Simulation summary

Sc4Cr5MoO24 [Cmm2] | r2SCAN+rVV10 | shear modulus G: 25 GPa | elastic modulus (E): 60 GPa
cubic La4Ge4O5N6 [No. 198] | PBEsol | shear modulus G: 39 GPa | elastic modulus (E): 105 GPa
hexagonal Ta5Rh29Pt6 [No. 187] | PBEsol | shear modulus G: 140 GPa | elastic modulus (E): 361 GPa
monoclinic SrZnAlF7 [No. 15] | r2SCAN | shear modulus G: 33 GPa | elastic modulus (E): 88 GPa
Zr4Pt2C3 [P-3m1] | r2SCAN | shear modulus G: 81 GPa | elastic modulus (E): 212 GPa
Y2Th3Sn3 [P63/mcm] | r2SCAN | shear modulus G: 37 GPa | elastic modulus (E): 94 GPa
tetragonal Ti4NiCd4 [No. 139] | r2SCAN | shear modulus G: 28 GPa | elastic modulus (E): 75 GPa
triclinic Ag5Nb8O24 [No. 1] | r2SCAN | shear modulus G: 62 GPa | elastic modulus (E): 162 GPa
CuCdAlS3 [Cm] | r2SCAN | shear modulus G: 28 GPa | elastic modulus (E): 74 GPa
trigonal ScHfBi2 [No. 164] | r2SCAN+rVV10 | shear modulus G: 43 GPa | elastic modulus (E): 108 GPa
tetragonal Ga2SnBi2 [No. 139] | r2SCAN+rVV10 | shear modulus G: 12 GPa | elastic modulus (E): 33 GPa
tetragonal Sc2W7 [No. 139] | r2SCAN+rVV10 | shear modulus G: 99 GPa | elastic modulus (E): 250 GPa
Ni7Co2O10 [P-1] | r2SCAN+U | shear modulus G: 103 GPa | elastic modulus (E): 263 GPa
kappa-Hf9Mo4Ge | r2SCAN | shear modulus G: 64 GPa | elastic modulus (E): 168 GPa
tetragonal Li2WO4 [No. 82] | r2SCAN | shear modulus G: 23 GPa | elastic modulus (E): 57 GPa
Er2ZrNi2 [P-1] | r2SCAN | shear modulus G: 19.6 GPa | elastic modulus (E): 54.4 GPa
monoclinic Sc3CO2 [No. 15] | r2SCAN | shear modulus G: 138 GPa | elastic modulus (E): 330 GPa
tetragonal Sc4ZrN5 [No. 139] | r2SCAN | shear modulus G: 174 GPa | elastic modulus (E): 414 GPa
CdIn2Te4 [P-42m] | r2SCAN+rVV10 | shear modulus G: 15 GPa | elastic modulus (E): 39 GPa
tetragonal ScIn3(PO4)4 [No. 115] | r2SCAN | shear modulus G: 72 GPa | elastic modulus (E): 188 GPa
tetragonal ZnGaAlO4 [No. 91] | r2SCAN | shear modulus G: 98 GPa | elastic modulus (E): 254 GPa
monoclinic CaBiZnVO6 [No. 4] | r2SCAN | shear modulus G: 53 GPa | elastic modulus (E): 139 GPa
monoclinic GdAg9Au17 [No. 8] | r2SCAN | shear modulus G: 23 GPa | elastic modulus (E): 65 GPa
cubic CaHfN2 [No. 227] | r2SCAN | shear modulus G: 145 GPa | elastic modulus (E): 345 GPa